At the HSE06 hybrid DFT level, nitrogen in an interstitial position (N(i)) in monoclinic hafnium(IV) oxide [P21/c] (charge +2, spin 1/2, about C1 symmetry, nucleus: Hf with 7 O at 2.03 to 2.43 Å, 3.28 Å from the atom with the most spin) (remark: the isotropic part lacks core polarization) shows an A_iso(¹⁷⁷Hf) of 10.1 MHz and a ¹⁷⁷Hf anisotropic hyperfine parameter b (A∥ = a + 2b) of 1.19 MHz.